At the HSE06 on r²SCAN geometries level, an H atom (neighbours Zn at 1.68 Å (which has 4 O), Ga at 1.99 Å (4 O); nearest O at 2.15 and 2.41 Å) with the most spin in its sphere at interstitial H (charge 0; as H on metal; nearest metals Zn at 1.7 Å, Ga at 2.0 Å, In at 2.9 Å, In at 3.0 Å and Ga at 3.2 Å) in amorphous In-Ga-Zn oxide (In:Ga:Zn = 2:1:2) (remark: a learned potential made the glass; the structure isn't a minimum in HSE06; this form is never the stable one in HSE06) shows a ¹H Fermi contact hyperfine coupling of 866 MHz, a principal ¹H hyperfine coupling constant of least magnitude of 864 MHz, a middle eigenvalue of the ¹H hyperfine matrix (ordered by magnitude) of 867 MHz and an A_max(¹H) (hyperfine principal value of largest magnitude) of 869 MHz.
At the r²SCAN level, an H atom (neighbours Ga at 1.71 Å (which has 4 O), Ga at 1.92 Å (3 O), Ga at 2.02 Å (5 O); nearest O at 2.31 and 2.40 Å) at an O vacancy holding one H (charge 0; as H on metal; the missing O was bonded to 4 Ga; nearest metals Ga at 1.6 Å, Ga at 2.0 Å, Ga at 2.2 Å, Ga at 2.2 Å and Ga at 3.3 Å) in Ga2O3 in the amorphous phase (remark: not checked against measurements; a learned potential made the glass; it may ionize in a larger cell; this form is never the stable one in HSE06) shows a ¹H Fermi contact hyperfine coupling of 89 MHz, a principal ¹H hyperfine coupling constant of least magnitude of 79.0 MHz, a middle eigenvalue of the ¹H hyperfine matrix (ordered by magnitude) of 81.0 MHz and an A_max(¹H) (hyperfine principal value of largest magnitude) of 108 MHz.
According to HSE06 on r²SCAN geometries, an H atom (neighbours Zn at 1.82 Å (which has 4 O), Zn at 1.84 Å (4 O); nearest O at 2.49 and 2.49 Å) with the most spin in its sphere at interstitial H (charge 0; as H on metal; nearest metals Zn at 1.8 Å, Zn at 1.8 Å, Zn at 2.7 Å, Zn at 2.9 Å and Zn at 2.9 Å) in amorphous Ga-Zn oxide (Ga:Zn = 1:5) (remark: a learned potential made the glass; this form is never the stable one in HSE06) has a ¹H Fermi contact hyperfine coupling of 829 MHz, a principal ¹H hyperfine coupling constant of least magnitude of 828 MHz, a middle eigenvalue of the ¹H hyperfine matrix (ordered by magnitude) of 829 MHz and an A_max(¹H) (hyperfine principal value of largest magnitude) of 831 MHz.
According to r²SCAN, an H atom (neighbours Zn at 1.72 Å (which has 5 O), Zn at 1.81 Å (4 O); nearest O at 2.49 and 2.53 Å) with the most spin in its sphere at interstitial H (charge 0; as H on metal; nearest metals Zn at 1.7 Å, Zn at 1.8 Å, Ga at 3.2 Å, Ga at 3.3 Å and Ga at 3.3 Å) in a-Ga-Zn-O (cation ratio Ga:Zn = 1:1) (remark: a learned potential made the glass; the structure isn't a minimum in HSE06; this form is never the stable one in HSE06) has a ¹H Fermi contact hyperfine coupling of 719 MHz, a principal ¹H hyperfine coupling constant of least magnitude of 716 MHz, a middle eigenvalue of the ¹H hyperfine matrix (ordered by magnitude) of 718 MHz and an A_max(¹H) (hyperfine principal value of largest magnitude) of 723 MHz.
According to r²SCAN, an H atom (neighbours Ga at 1.61 Å (which has 4 O), Ga at 1.75 Å (4 O); nearest O at 2.38 and 2.44 Å) at an O vacancy holding one H (charge 0; as H on metal; the missing O was bonded to 3 Ga; nearest metals Ga at 1.6 Å, Ga at 1.9 Å, Ga at 2.3 Å, Ga at 3.4 Å and Ga at 3.6 Å) in a-In-Ga-O (cation ratio In:Ga = 1:5) (remark: not checked against measurements; a learned potential made the glass; this form is never the stable one in HSE06) has a ¹H Fermi contact hyperfine coupling of 12.4 MHz, a principal ¹H hyperfine coupling constant of least magnitude of 10.9 MHz, a middle eigenvalue of the ¹H hyperfine matrix (ordered by magnitude) of 11.6 MHz and an A_max(¹H) (hyperfine principal value of largest magnitude) of 14.8 MHz.
According to r²SCAN, an H that isn't a hydroxyl's at an O vacancy holding two H (charge +1; with a neutral H atom or a hole on O) in underdense amorphous InGaZnO4 of density 4.75 g/cm³ (remark: not checked against measurements; a learned potential made the glass; such forms are almost never the stable ones; some sites aren't minima in HSE06; some sites ionize in HSE06) has an isotropic part of the hydrogen-1 hyperfine tensor averaged over 4 sites of 584 MHz, a minimum isotropic ¹H hyperfine coupling constant over 4 sites of 21 MHz, a highest ¹H isotropic hyperfine coupling A_iso among 4 sites of 1088 MHz and a 1σ(A_iso) for ¹H over 4 sites of 568 MHz.
According to r²SCAN, an H atom (neighbours Ga at 1.68 Å (which has 4 O), In at 1.88 Å (4 O); nearest O at 2.43 and 2.44 Å) at an O vacancy holding one H (charge 0; as H on metal; the missing O was bonded to 2 In and 1 Ga; nearest metals In at 2.0 Å, In at 2.1 Å, In at 3.4 Å, In at 3.5 Å and In at 3.7 Å) in a-In-Ga-O (cation ratio In:Ga = 3:1) (remark: not checked against measurements; a learned potential made the glass; this form is never the stable one in HSE06) has a ¹H Fermi contact hyperfine coupling of 12.1 MHz, a principal ¹H hyperfine coupling constant of least magnitude of 10.8 MHz, a middle eigenvalue of the ¹H hyperfine matrix (ordered by magnitude) of 11.0 MHz and an A_max(¹H) (hyperfine principal value of largest magnitude) of 14.6 MHz.
At the LAK on r²SCAN geometries level, an H atom (neighbours In at 1.72 Å (which has 4 O), In at 2.18 Å (4 O); nearest O at 2.11 and 2.61 Å) at an O vacancy holding one H (charge 0; as H on metal; the missing O was bonded to 3 In and 1 Ga; nearest metals Ga at 1.6 Å, In at 2.3 Å, In at 2.5 Å, In at 3.6 Å and Ga at 3.8 Å) in amorphous multicomponent oxide with In, Ga and Zn cations in a mole ratio of 3:1:1 (remark: not checked against measurements; a learned potential made the glass; it may ionize in a larger cell; this form is never the stable one in HSE06) shows a ¹H Fermi contact hyperfine coupling of 88.7 MHz, a principal ¹H hyperfine coupling constant of least magnitude of 86.5 MHz, a middle eigenvalue of the ¹H hyperfine matrix (ordered by magnitude) of 87.3 MHz and an A_max(¹H) (hyperfine principal value of largest magnitude) of 92.3 MHz.
According to HSE06 on r²SCAN geometries, an H atom (neighbours Zn at 1.79 Å (which has 4 O), Zn at 1.93 Å (4 O); nearest O at 2.31 and 2.39 Å) with the most spin in its sphere at interstitial H (charge 0; as H on metal; nearest metals Zn at 1.8 Å, Zn at 1.9 Å, Zn at 2.8 Å, Zn at 3.1 Å and Ga at 3.3 Å) in amorphous Ga-Zn oxide (Ga:Zn = 2:1) (remark: a learned potential made the glass; this form is never the stable one in HSE06) has a ¹H Fermi contact hyperfine coupling of 1010 MHz, a principal ¹H hyperfine coupling constant of least magnitude of 1007 MHz, a middle eigenvalue of the ¹H hyperfine matrix (ordered by magnitude) of 1010 MHz and an A_max(¹H) (hyperfine principal value of largest magnitude) of 1013 MHz.
At the LAK on r²SCAN geometries level, an H atom (neighbours Zn at 1.66 Å (which has 4 O), Zn at 1.78 Å (3 O); nearest O at 2.28 and 2.42 Å) at interstitial H (charge 0; as H on metal; nearest metals Zn at 1.7 Å, Zn at 1.8 Å, In at 2.8 Å, Zn at 2.9 Å and Zn at 3.3 Å) in a-In-Zn-O (cation ratio In:Zn = 1:2) (remark: a learned potential made the glass; the structure isn't a minimum in HSE06; this form is never the stable one in HSE06) shows a ¹H Fermi contact hyperfine coupling of 505 MHz, a principal ¹H hyperfine coupling constant of least magnitude of 504 MHz, a middle eigenvalue of the ¹H hyperfine matrix (ordered by magnitude) of 505 MHz and an A_max(¹H) (hyperfine principal value of largest magnitude) of 507 MHz.
According to LAK on r²SCAN geometries, an H atom (neighbours Ga at 1.61 Å (which has 4 O), In at 2.11 Å (3 O); nearest O at 2.44 and 2.56 Å) at an O vacancy holding one H (charge 0; as H on metal; the missing O was bonded to 1 In and 3 Ga; nearest metals Ga at 2.1 Å, In at 2.1 Å, Ga at 2.3 Å, Ga at 2.4 Å and Ga at 3.3 Å) in a-In-Ga-O (cation ratio In:Ga = 1:2) (remark: not checked against measurements; a learned potential made the glass; this form is never the stable one in HSE06) has a ¹H Fermi contact hyperfine coupling of 51.2 MHz, a principal ¹H hyperfine coupling constant of least magnitude of 40.7 MHz, a middle eigenvalue of the ¹H hyperfine matrix (ordered by magnitude) of 41.2 MHz and an A_max(¹H) (hyperfine principal value of largest magnitude) of 71.5 MHz.
According to HSE06 on r²SCAN geometries, an H atom (neighbours Ga at 1.55 Å (which has 3 O); nearest O at 2.65 and 2.82 Å) at an O vacancy holding one H (charge 0; as H on metal; the missing O was bonded to 3 Ga; nearest metals Ga at 1.7 Å, Ga at 1.9 Å, Ga at 2.1 Å, Zn at 2.6 Å and Zn at 3.4 Å) in a-Ga-Zn-O (cation ratio Ga:Zn = 1:2) (remark: not checked against measurements; a learned potential made the glass; it may ionize in a larger cell; this form is never the stable one in HSE06) has a ¹H Fermi contact hyperfine coupling of 49.6 MHz, a principal ¹H hyperfine coupling constant of least magnitude of 46.2 MHz, a middle eigenvalue of the ¹H hyperfine matrix (ordered by magnitude) of 47.4 MHz and an A_max(¹H) (hyperfine principal value of largest magnitude) of 55.2 MHz.
At the r²SCAN level, an H atom (neighbours Ga at 1.61 Å (which has 3 O); nearest O at 2.55 and 2.64 Å) at an O vacancy holding one H (charge 0; as H on metal; the missing O was bonded to 1 In and 2 Ga; nearest metals Ga at 1.9 Å, In at 2.6 Å, Ga at 2.7 Å, In at 3.0 Å and In at 3.6 Å) in amorphous multicomponent oxide with In, Ga and Zn cations in a mole ratio of 1:2:1 (remark: not checked against measurements; a learned potential made the glass; this form is never the stable one in HSE06) shows a ¹H Fermi contact hyperfine coupling of 29.3 MHz, a principal ¹H hyperfine coupling constant of least magnitude of 24.2 MHz, a middle eigenvalue of the ¹H hyperfine matrix (ordered by magnitude) of 24.4 MHz and an A_max(¹H) (hyperfine principal value of largest magnitude) of 39.5 MHz.
According to r²SCAN, an H atom (neighbours Zn at 1.78 Å (which has 4 O), Zn at 1.79 Å (3 O); nearest O at 2.38 and 2.42 Å) with the most spin in its sphere at interstitial H (charge 0; as H on metal; nearest metals Zn at 1.8 Å, Zn at 1.8 Å, Ga at 3.1 Å, In at 3.1 Å and Zn at 3.2 Å) in amorphous multicomponent oxide with In, Ga and Zn cations in a mole ratio of 1:1:4 (remark: a learned potential made the glass; the structure isn't a minimum in HSE06; this form is never the stable one in HSE06) has a ¹H Fermi contact hyperfine coupling of 685 MHz, a principal ¹H hyperfine coupling constant of least magnitude of 683 MHz, a middle eigenvalue of the ¹H hyperfine matrix (ordered by magnitude) of 685 MHz and an A_max(¹H) (hyperfine principal value of largest magnitude) of 687 MHz.
At the LAK on r²SCAN geometries level, an H atom (neighbours Ga at 1.55 Å (which has 3 O), Zn at 1.98 Å (4 O); nearest O at 2.41 and 2.62 Å) at an O vacancy holding one H (charge 0; as H on metal; the missing O was bonded to 2 In, 1 Ga and 1 Zn; nearest metals In at 1.7 Å, In at 1.8 Å, Ga at 2.5 Å, Zn at 2.6 Å and Zn at 3.2 Å) in amorphous multicomponent oxide with In, Ga and Zn cations in a mole ratio of 2:1:3 (remark: not checked against measurements; a learned potential made the glass; this form is never the stable one in HSE06) shows a ¹H Fermi contact hyperfine coupling of 35 MHz, a principal ¹H hyperfine coupling constant of least magnitude of 32.7 MHz, a middle eigenvalue of the ¹H hyperfine matrix (ordered by magnitude) of 33.3 MHz and an A_max(¹H) (hyperfine principal value of largest magnitude) of 39.1 MHz.
According to HSE06 on r²SCAN geometries, an H atom (neighbours Ga at 1.71 Å (which has 3 O), In at 1.99 Å (5 O); nearest O at 2.65 and 2.70 Å) at an O vacancy holding one H (charge 0; as H on metal; the missing O was bonded to 1 In and 2 Ga; nearest metals Ga at 1.6 Å, Ga at 1.9 Å, In at 2.5 Å, Zn at 3.3 Å and In at 3.5 Å) in amorphous In-Ga-Zn oxide (In:Ga:Zn = 1:3:2) (remark: not checked against measurements; a learned potential made the glass; it may ionize in a larger cell; this form is never the stable one in HSE06) has a ¹H Fermi contact hyperfine coupling of 149 MHz, a principal ¹H hyperfine coupling constant of least magnitude of 141 MHz, a middle eigenvalue of the ¹H hyperfine matrix (ordered by magnitude) of 143 MHz and an A_max(¹H) (hyperfine principal value of largest magnitude) of 164 MHz.
According to r²SCAN, an H atom (neighbours Zn at 1.71 Å (which has 3 O), Zn at 1.77 Å (4 O); nearest O at 2.44 and 2.63 Å) with the most spin in its sphere at an O vacancy holding two H (charge +1; as two H on metals; the missing O was bonded to 2 In and 1 Zn; nearest metals Zn at 1.8 Å, In at 2.1 Å, In at 2.2 Å, In at 3.2 Å and In at 3.4 Å) in a-In-Zn-O (cation ratio In:Zn = 1:1) (remark: a learned potential made the glass; the structure isn't a minimum in HSE06; this form is never the stable one in HSE06) has a ¹H Fermi contact hyperfine coupling of 526 MHz, a principal ¹H hyperfine coupling constant of least magnitude of 523 MHz, a middle eigenvalue of the ¹H hyperfine matrix (ordered by magnitude) of 526 MHz and an A_max(¹H) (hyperfine principal value of largest magnitude) of 529 MHz.
According to r²SCAN, an H atom (neighbours Zn at 1.67 Å (which has 4 O); nearest O at 2.22 and 2.55 Å) with the most spin in its sphere at interstitial H (charge 0; as H on metal; nearest metals Zn at 1.7 Å, Zn at 2.3 Å, Ga at 2.9 Å, Ga at 3.2 Å and Ga at 3.3 Å) in amorphous multicomponent oxide with In, Ga and Zn cations in a mole ratio of 3:2:1 (remark: a learned potential made the glass; the structure isn't a minimum in HSE06; this form is never the stable one in HSE06) has a ¹H Fermi contact hyperfine coupling of 812 MHz, a principal ¹H hyperfine coupling constant of least magnitude of 809 MHz, a middle eigenvalue of the ¹H hyperfine matrix (ordered by magnitude) of 812 MHz and an A_max(¹H) (hyperfine principal value of largest magnitude) of 815 MHz.
According to r²SCAN, an H atom (neighbours Zn at 1.69 Å (which has 3 O), Zn at 1.75 Å (4 O); nearest O at 2.53 and 2.77 Å) at an O vacancy holding two H (charge +1; as two H on metals; the missing O was bonded to 1 In and 3 Zn; nearest metals Zn at 1.8 Å, Zn at 2.1 Å, In at 2.1 Å, Zn at 2.6 Å and Zn at 3.5 Å) in amorphous multicomponent oxide with In, Ga and Zn cations in a mole ratio of 1:1:2 (remark: a learned potential made the glass; this form is never the stable one in HSE06) has a ¹H Fermi contact hyperfine coupling of 364 MHz, a principal ¹H hyperfine coupling constant of least magnitude of 363 MHz, a middle eigenvalue of the ¹H hyperfine matrix (ordered by magnitude) of 363 MHz and an A_max(¹H) (hyperfine principal value of largest magnitude) of 368 MHz.
According to LAK on r²SCAN geometries, an H atom (neighbours Zn at 1.71 Å (which has 3 O), Zn at 1.85 Å (3 O), Zn at 1.96 Å (4 O); nearest O at 2.57 and 2.59 Å; H at 1.96 Å) at an O vacancy holding two H (charge +1; as two H on metals; the missing O was bonded to 4 Zn; nearest metals Zn at 1.8 Å, Zn at 1.9 Å, Zn at 1.9 Å, Zn at 2.1 Å and Ga at 3.5 Å) in amorphous multicomponent oxide with In, Ga and Zn cations in a mole ratio of 5:1:6 (remark: a learned potential made the glass; the structure isn't a minimum in HSE06; this form is never the stable one in HSE06) has a ¹H Fermi contact hyperfine coupling of 393 MHz, a principal ¹H hyperfine coupling constant of least magnitude of 392 MHz, a middle eigenvalue of the ¹H hyperfine matrix (ordered by magnitude) of 394 MHz and an A_max(¹H) (hyperfine principal value of largest magnitude) of 395 MHz.
According to HSE06 on r²SCAN geometries, an H atom (neighbours Zn at 1.70 Å (which has 4 O), Zn at 1.82 Å (4 O), In at 2.33 Å (4 O); nearest O at 2.59 and 2.76 Å) at an O vacancy holding one H (charge 0; as H on metal; the missing O was bonded to 2 In and 1 Zn; nearest metals In at 2.0 Å, In at 2.0 Å, Zn at 3.0 Å, Zn at 3.3 Å and In at 3.7 Å) in a-In-Zn-O (cation ratio In:Zn = 2:1) (remark: not checked against measurements; a learned potential made the glass; it may ionize in a larger cell; this form is never the stable one in HSE06) has a ¹H Fermi contact hyperfine coupling of 38.2 MHz, a principal ¹H hyperfine coupling constant of least magnitude of 35.2 MHz, a middle eigenvalue of the ¹H hyperfine matrix (ordered by magnitude) of 36.0 MHz and an A_max(¹H) (hyperfine principal value of largest magnitude) of 43.5 MHz.
At the LAK on r²SCAN geometries level, an H atom (no metal; nearest O at 2.62 and 2.70 Å; H at 0.746 Å) at an O vacancy holding two H (charge +1; as H2; the missing O was bonded to 3 Ga; nearest metals Ga at 1.7 Å, Ga at 2.6 Å, Ga at 2.8 Å, Ga at 2.9 Å and Ga at 3.4 Å) in a-Ga-Zn-O (cation ratio Ga:Zn = 5:1) (remark: not checked against measurements; a learned potential made the glass; this form is never the stable one in HSE06) shows a ¹H Fermi contact hyperfine coupling of 14.5 MHz, a principal ¹H hyperfine coupling constant of least magnitude of 12.6 MHz, a middle eigenvalue of the ¹H hyperfine matrix (ordered by magnitude) of 13.4 MHz and an A_max(¹H) (hyperfine principal value of largest magnitude) of 17.5 MHz.
At the HSE06 on r²SCAN geometries level, an H atom (neighbours Zn at 1.67 Å (which has 4 O), Zn at 1.74 Å (3 O); nearest O at 2.39 and 2.40 Å) with the most spin in its sphere at interstitial H (charge 0; as H on metal; nearest metals Zn at 1.7 Å, Zn at 1.7 Å, Zn at 2.4 Å, Zn at 2.5 Å and Zn at 2.9 Å) in amorphous In-Zn oxide (In:Zn = 1:5) (remark: a learned potential made the glass; the structure isn't a minimum in HSE06; this form is never the stable one in HSE06) shows a ¹H Fermi contact hyperfine coupling of 773 MHz, a principal ¹H hyperfine coupling constant of least magnitude of 772 MHz, a middle eigenvalue of the ¹H hyperfine matrix (ordered by magnitude) of 773 MHz and an A_max(¹H) (hyperfine principal value of largest magnitude) of 774 MHz.
According to LAK on r²SCAN geometries, an H atom (neighbours Zn at 1.63 Å (which has 3 O), Zn at 1.70 Å (3 O); nearest O at 2.42 and 2.44 Å) at interstitial H (charge 0; as H on metal; nearest metals Zn at 1.6 Å, Zn at 1.7 Å, Zn at 2.8 Å, In at 2.9 Å and Zn at 3.4 Å) in a-In-Zn-O (cation ratio In:Zn = 1:3) (remark: a learned potential made the glass; the structure isn't a minimum in HSE06; this form is never the stable one in HSE06) has a ¹H Fermi contact hyperfine coupling of 295 MHz, a principal ¹H hyperfine coupling constant of least magnitude of 294 MHz, a middle eigenvalue of the ¹H hyperfine matrix (ordered by magnitude) of 294 MHz and an A_max(¹H) (hyperfine principal value of largest magnitude) of 297 MHz.